formula & method & theoretical monolayer E$_g$,dir − E$_g$ [eV] & single-layer E$_{vac}$ − E$_{VBM}$ (E$_{vac}$ − E$_F$ for a metal) [eV] & vacuum level difference across the freestanding monolayer [eV] & theoretical E$_g$(monolayer) − E$_g$(bulk) [eV] & areal magnetization of an isolated monolayer [μB per nm²] \\
\hline
monoclinic As$_2$Se$_3$ & r²SCAN+rVV10 & 0.20 & 5.68 & 0.00 & 0.55 & 0 \\